{"formula": "ZrIrCuZn", "sg": "I-4m2", "xc": "DFT-PBEsol", "formation energy [eV/atom]": -0.39}
{"formula": "TaSi3C4", "sg": "P3m1", "xc": "RPA@r2SCAN", "formation energy [eV/atom]": -0.11}
{"formula": "Ca2AuP", "sg": "Fm-3m", "xc": "PET-OMat-S (machine-learned potential)", "formation energy [eV/atom]": -0.93}
{"formula": "BeZn3Se4", "sg": "P-43m", "xc": "PET-OMAD-S (machine-learned potential)", "formation energy [eV/atom]": -0.69}
{"formula": "SrNi2Sb2", "sg": "P-3m1", "xc": "DFT-PBEsol", "formation energy [eV/atom]": -0.39}
{"formula": "Bi4S4I3Cl", "sg": "P3m1", "xc": "rVV10", "formation energy [eV/atom]": -0.68}
{"formula": "Ba2HFCl2", "sg": "P-4m2", "xc": "DFT-HSE06", "formation energy [eV/atom]": -2.59}
{"formula": "TiTaRuAl", "sg": "Pmmm", "xc": "DFT-r2SCAN", "formation energy [eV/atom]": -0.40}
{"formula": "ordered In0.75Ga0.25Bi", "sg": "P-43m", "xc": "DFT-HSE06", "remark": "doubtful: it includes the strain energy of another functional's geometry", "formation energy [eV/atom]": -0.05}
{"formula": "SrCd2PtPb", "sg": "I4mm", "xc": "DFT-PBEsol", "formation energy [eV/atom]": -0.38}
{"formula": "RbPSe3", "sg": "Immm", "xc": "DFT (LDA)", "remark": "doubtful: it includes the strain energy of another functional's geometry", "formation energy [eV/atom]": -0.48}
{"formula": "Ga3Al3P4Sb2", "sg": "Pmm2", "xc": "DFT-r2SCAN", "formation energy [eV/atom]": -0.46}